Calculated properties

Cd2 Hg1 Mg1 S4 (space group I-42m) was studied in r2SCAN+rVV10, where its in-plane (ab) hole effective mass equals 1.0 m_e and its c-axis hole mass m<sub>h</sub>,c equals 1.0 m_e.